First-principles data

Ni2PdAl3 [No. 123] by r²SCAN -> principal component of the electric field gradient at the palladium site 1.98 ×10²¹ V/m², asymmetry parameter η of the Pd EFG tensor 0.00, abs(CQ) for Pd 31.6 MHz, highest NQR transition frequency for Pd 9.49 MHz